First-principles data

| Compound | Space group | Case | Functional | Shear modulus [GPa] | Young's modulus (Y) [GPa] | observed |
|---|---|---|---|---|---|---|
| LiNi3B | Pm-3m | - | r2SCAN meta-GGA | 69 | 180 | - |
| Cs1 I1 Mn1 O6 | P312 | - | r2SCAN+rVV10 | 29 | 75 | - |
| Pd1 Sn1 Th1 | Pnma | - | r2SCAN meta-GGA | 42 | 112 | - |
| Li1 Ta1 Te4 Tl2 | I-42m | - | r2SCAN+rVV10 | 11.7 | 30 | - |
| hexagonal Cr2N | - | no spin | r2SCAN meta-GGA | 150 | 387 | Cr2N (hexagonal, P-31m): Young's modulus = 313.8 GPa |
| B2 Os2 U1 | I4/mmm | - | r2SCAN meta-GGA | 102 | 233 | - |
| otavite (CdCO3) | R-3c | - | r2SCAN+rVV10 | 37 | 99 | - |
| Ag2 Br4 Hg1 | Cmmm | - | r2SCAN+rVV10 | 10 | 28 | - |
| Be2 Ca1 P2 | P-3m1 | - | r2SCAN meta-GGA | 65.6 | 157 | - |
| Ta3Re2C3 | I4/mmm | - | r2SCAN meta-GGA | 211.9 | 529 | - |
| hexagonal MnPtGa | - | - | r2SCAN meta-GGA | 48 | 129 | - |
| Co2 Sn1 U2 | Pbam | - | r2SCAN meta-GGA | 29 | 79 | - |